Within r2SCAN, Zr<sub>2</sub>YbH<sub>7</sub> (I4mm, #107) is found to have an average Bader volume of Yb of 14.0 Å^3, an average Bader volume of Zr of 13.9 Å^3 and an average Bader volume of H of 6.7 Å^3.
Within r2SCAN+rVV10, AgCaSb<sub>2</sub> (P4/nmm, #129) is found to have a density of states at the Fermi level with spin-orbit coupling of 0.54 per eV per atom.